First-principles data

compound  space group  case  method  remark  result
gas-phase ion-pair formation e⁻ + HfCl3(OPh) → HfCl2(OPh)⁺ + Cl⁻ + e⁻  -  -  B2GP-PLYP-D3(BJ)//ωB97X-D3(BJ)  not checked against measurements  thermochemical threshold energy at 0 K 8.89 eV
gas-phase reaction Zr(OMe)3(OEt) → Zr(OH)(OMe)3 + C2H4  -  -  CCSD(T)//PBE0-D3(BJ)  not checked against measurements  reaction enthalpy at 298 K 59.2 kJ/mol
alpha-quartz silica  P3221  vacant oxygen site, net spin 0 μB at charge 0 and 1 μB at charge -1  r²SCAN  the same atoms are lower as another defect; one charge would lose its carrier to a band  mass-weighted displacement ΔQ between the charge states (0/-1) 4.39 amu^½ Å; largest displacement of an atom between the charge states (0/-1) 0.51 Å
the gas-phase dissociation triaz⁻ → CH3CHNNNCH(CH3)2⁻ + CH3  -  parent molecule: the neutral radical of the 1,3-diisopropyltriazenido ligand  ωB97M-V//ωB97X-D3(BJ)  not checked against measurements  dissociation energy at 0 K 2.89 eV
Al3Ni  Pnma  Al_Ni–V_Ni defect complex  RPBE + transition-state theory with r²SCAN vibrations  the same calculation in r2SCAN missed its lab check on diffusion in compounds; a lower path may exist  log10 of the defect's own diffusion coefficient in cm²/s at 300 °C (along b) -18.6
reaction 4/3 AlH3(N(CH3)3)(g) + IrCl(CO)3(g) → IrAl(s) + 1/3 AlCl3(g) + 4/3 N(CH3)3(g) + 3 CO(g) + 2 H2(g)  -  -  ωB97M-V with measured sublimation enthalpies and rev-vdW-DF2's formation energy of the solid  this method missed its lab check  reaction enthalpy at 298 K -1.62 eV
W native oxide, modeled as a-WO3 with 4.1 OH/nm²  -  reaction [C4H12NSi]H* + Ru(EtCp)2 → [C4H12NSi]Ru(EtCp)* + EtCpH (Ru(EtCp)2 = bis(ethylcyclopentadienyl)ruthenium) at a full inhibitor layer of bis(dimethylamino)dimethylsilane (bound by SiMe2(NMe2)2 + 2 H* → SiC4H13N* + C2H7N; 2.0 per nm²), 1.46 nm² cell, gas at 10 Pa  transition-state theory on HSE06-D3(BJ)//r²SCAN+rVV10  not checked against measurements; a structure isn't fully relaxed; from a constrained structure, not a true saddle; one patch of a glass that a learned potential made; the final products' energy is unknown; with estimated vibrations  log10 of the net rate per site in s⁻¹, ignoring competing reactions (150 °C) -52.2; log10 of the net rate per site in s⁻¹, ignoring competing reactions (250 °C) -42.4; log10 of the net rate per site in s⁻¹, ignoring competing reactions (350 °C) -35.8
a-InGaZnO4 model prepared by cooling at 270 K/ps  -  O atom (neighbours Zn at 1.93 Å (which has 4 O), Zn at 1.98 Å (5 O), Ga at 2.07 Å (6 O), In at 2.11 Å (6 O)), defect-free, quenched sample 1, 1 eV broadening, energy scale calibrated to ZnO's measured peak  r²SCAN with half a core hole  not checked against measurements; a learned potential made the glass  peak cross-section of the O K-edge absorption (1st of 3 peaks) 1.24 Mb; peak cross-section of the O K-edge absorption (2nd of 3 peaks) 0.82 Mb; peak cross-section of the O K-edge absorption (3rd of 3 peaks) 0.88 Mb
otherwise clean Si0.5Ge0.5(001)-2×1, strained to the lattice of Si (−2.0%)  -  reaction SiH3* → SiH2* + H* (decomposition of an adsorbed fragment; the group's H moves to a surface Si atom that is three or more bonds from its site, and its Si atom bonds to a surface Ge atom that is two bonds from its site) at the two atoms of one dimer (Si-SiH3 and Si-H), 2.36 nm² cell  RPBE//r²SCAN+rVV10  r2SCAN+rVV10 missed its lab check on barriers; a spin crossing wasn't calculated; a state with two lone dangling bonds may have a lower, spin-polarized form; a structure isn't fully relaxed; one random arrangement of the alloy; the reference surface relaxed to a lower form  activation barrier 1.28 eV; reverse barrier 1.01 eV
polar dissociation of an isolated Si(O)H(OH) molecule to SiH(OH)⁺ and O⁻ by electron impact  -  -  B2GP-PLYP-D3(BJ)//ωB97X-D3(BJ)  not checked against measurements  thermochemical threshold energy at 0 K 13.53 eV
SnNb3S6  P6322  r2SCAN structure  PBEsol + Boltzmann transport with a constant mean free path  the same calculation in r2SCAN missed its lab check; so anisotropic that a polycrystal's value can lie far from the mean  ordinary weak-field Hall coefficient at 295 K (negative if electron-like) (field along a) 8.05 ×10⁻¹⁰ m³/C; ordinary weak-field Hall coefficient at 295 K (negative if electron-like) (field along c) 15.3 ×10⁻¹⁰ m³/C; ordinary weak-field Hall coefficient at 295 K (negative if electron-like) (averaged over directions) 10.5 ×10⁻¹⁰ m³/C
polar orthorhombic (Pca21) HfO2 with La on 12.5% of the cation sites, Ge on 6.25% of the cation sites and compensating vacancies on 3.12% of the O sites  -  stress-free, one quasi-random Hf26La4Ge2O62 cell, single domain, axis 1 the long one and 3 along the polarization as counted from fluorite  GGA-PBEsol  not checked against measurements; the polar phase is strongly distorted  elastic constant C44 56 GPa; elastic constant C55 20 GPa; elastic constant C66 75 GPa
amorphous HfO2 surface bearing 6.7 OH groups per nm²  -  MoO2Cl2 adsorbed, 1.19 nm² cell, gas at 10 Pa  transition-state theory on optB88-vdW//r²SCAN+rVV10  not checked against measurements; one patch of a glass that a learned potential made  log10 of the equilibrium fractional coverage by the intact molecule, ignoring reactions (250 °C) 0.0
CH3C(C)C(CH2)CH2* + O* -> CH3C(C)C(CH)CH2* + OH* on Ru (10-15)  -  -  r²SCAN+rVV10//rev-vdW-DF2  the same calculation in rev-vdW-DF2 missed its lab check; a much lower path may exist  activation barrier from the separately adsorbed reactants 2.07 eV
Zn at the Mo(110)/α-Al2O3(0001) coincidence interface with Al-terminated α-Al2O3  -  one solute atom per 0.77 nm², matched at 11:4 surface cells, rotated by 7.1°, Al2O3 strained by 2.4% and -3.9%  GGA-PBEsol  not checked against measurements; an idealized interface, with no sites tried inside the Al2O3; the cell's two interfaces act on each other across the thin layer  segregation energy from a substitutional site in bulk Mo (negative if bound) (most stable site) -1.14 eV
the gas-phase dissociation WOI2⁺ → WI2 + O⁺  -  -  ωB97M-V//ωB97X-D3(BJ)  not checked against measurements  dissociation energy at 0 K 12.93 eV
P21/c monoclinic phase of Hf0.5Zr0.5O2 with Lu dopants at 6.25% of cation sites and charge-neutralizing O vacancies at 1.56% of sites  -  clamped to the polar phase's (111) plane at +2% biaxial strain, in its own lowest orientation, one quasi-random Hf15Zr15Lu2O63 cell  GGA-PBEsol  not checked against measurements  theoretical band gap (counting any defect levels) 3.49 eV
the gas-phase reaction SbH2(NEt2) → SbH + HNEt2  -  -  transition-state theory on PBE0-D3(BJ)  not checked against measurements; the products need a change of spin  log10 of the high-pressure rate constant in s⁻¹ (200 °C) -4.0; log10 of the high-pressure rate constant in s⁻¹ (300 °C) -1.0; log10 of the high-pressure rate constant in s⁻¹ (400 °C) 1.1
corundum (aluminum oxide)  -  aluminum-site bismuth  r²SCAN with HSE06 band edges  -  zero phonon line (electron capture at charge +1) 5.23 eV; relaxation energy (electron capture at charge +1) 1.15 eV; mean phonon energy (electron capture at charge +1) 94 meV; lower bound on the Huang Rhys factor (electron capture at charge +1) 12.2; classical barrier to nonradiative capture (electron capture at charge +1) 3.64 eV; emission width at 300 K (electron capture at charge +1) 0.79 eV
ordered Ga0.125Al0.875N  Cm  aluminum-site yttrium, an ordered alloy, on the 2a site with 4 N neighbours at a mean 1.90 Å  DD-RSH-CAM  -  transition level above valence band (+1/0) 0.71 eV; transition level below conduction band (+1/0) 5.27 eV
polar o-phase (Pca21) ZrO2 (100) film with 2 layers of metal ions and vacuum on both sides  -  polar axis c, with 2 × (O replaced by 2 F) on each face per 26 Å² cell  one-shot HSE06 on r²SCAN+rVV10 orbitals and geometries  not checked against measurements; the k-mesh can miss a band edge  electron affinity (from the bulk band edge, mean of both faces) 4.75 eV
amorphous GaZnO_x (Ga/Zn = 1/1)  -  O atom (bonded to 1 Ga and 3 Zn at 1.89 to 2.18 Å), defect-free, quenched sample 1  r²SCAN with semicore states  such values missed their lab check; a learned potential made the glass  quadrupole coupling C_Q of ¹⁷O 3.66 MHz
sublimation reaction 2 ZnCl2(s) → Zn2Cl4(g)  -  layered structure, space group P42/nmc, 2 formula units per primitive cell  r²SCAN+rVV10//rev-vdW-DF2  the same calculation in rev-vdW-DF2 missed its lab check on differences between like compounds  static sublimation energy (no vibrations) 219.4 kJ/mol; sublimation enthalpy at 298 K 214.5 kJ/mol
isolated neutral Se–Ba atom pair  -  lowest electronic state found, spin-unrestricted  scalar-relativistic r²SCAN  -  expectation value of S² (0.7 Å apart) 2.02; expectation value of S² (0.8 Å apart) 2.00; expectation value of S² (0.9 Å apart) 2.00; expectation value of S² (1 Å apart) 2.00; expectation value of S² (1.1 Å apart) 2.00; expectation value of S² (1.2 Å apart) 2.00